DFT results

- CaZnGe (space group P63/mmc), neutral Ca vacancy, 24-atom cell: r2SCAN average outward displacement of the defect's nearest neighbors -0.037 Å, largest host-atom relaxation distance 0.116 Å
- B2 Ba2 Cl1 O6 Y1 (space group P2₁/m), neutral O monovacancy (site 3 of 4), periodic cell with 48 atoms: r2SCAN average outward displacement of the defect's nearest neighbors -0.196 Å, largest host-atom relaxation distance 0.198 Å
- Hf2CN (space group R3m), neutral N-on-C antisite, 28-atom cell: r2SCAN average outward displacement of the defect's nearest neighbors -0.023 Å, largest host-atom relaxation distance 0.024 Å
- Au1 In5 La1 (space group P4/mmm), neutral antisite In on the La sublattice, periodic cell with 28 atoms: r2SCAN average outward displacement of the defect's nearest neighbors -0.050 Å, largest host-atom relaxation distance 0.085 Å
- Co1 Cu2 Ni1 (space group P3m1), neutral Co monovacancy, periodic cell with 36 atoms: r2SCAN average outward displacement of the defect's nearest neighbors -0.028 Å, largest host-atom relaxation distance 0.044 Å
- BaSrBiAt (space group R3m), neutral Ba-on-Sr antisite, 28-atom cell: HSE06 average outward displacement of the defect's nearest neighbors 0.072 Å, largest host-atom relaxation distance 0.119 Å
- HfNb2VC4 (space group I4/mmm), neutral Hf vacancy, 32-atom cell: r2SCAN average outward displacement of the defect's nearest neighbors 0.012 Å, largest host-atom relaxation distance 0.113 Å
- Ca2AgCu3Sn4 (space group P-4m2), neutral Cu-on-Sn antisite (site 1 of 3), 30-atom cell: r2SCAN average outward displacement of the defect's nearest neighbors -0.090 Å, largest host-atom relaxation distance 0.138 Å